Compound  Space group  Case  Functional  Remark  Highest zone-center phonon frequency [cm⁻¹]
cadmium magnesium oxide (CdMg4O5)  No. 119  shear strain of +2.25% between the [001] and [100] directions  DFT-r2SCAN  without LO-TO splitting  659
Mg-Nb-Zn compound MgNbZn2  No. 225  -  HSE12  without LO-TO splitting  267
Al4GaNAs4  No. 82  -  GFN1-xTB (tight binding)  without LO-TO splitting  467
Cu2CdTiS2Se2  No. 42  -  DFT-r2SCAN  without LO-TO splitting  397